isolated slab with 8 metal-atom layers built from bulk P42/nmc ZrO2 in the (100) orientation, indexed on a 3.6 × 3.6 × 5.2 Å cell, with 1 × (O replaced by NH) on each face per 37 Å² cell by PBEsol on r2SCAN+rVV10 geometries (remark: not checked against measurements; it may have no barrier to the lower form; rough, as the bare film leaves this phase; only metastable) -> E_sub per O replaced by NH (referenced to the clean slab, NH3 consumed, H2O formed, negative if favored) 1.534 eV
isolated slab with 8 metal-atom layers built from bulk ferroelectric Pca21 HfO2 in the (001) orientation, polar axis c, with 2 H2O taken up on each face per 26 Å² cell, faces named by its polarization as cut by r2SCAN on r2SCAN+rVV10 geometries (remark: the same calculation in r2SCAN+rVV10 missed its lab check; the film left that phase as it relaxed, and what it became depends on the search; rough, as the bare film leaves this phase) -> ΔE_ads per H2O vs. the bare slab (exothermic if negative) -1.407 eV